HfTi3Si4 [Pmmm], at 7.5 GPa by DFT (r2SCAN) -> volume 14 Å³/atom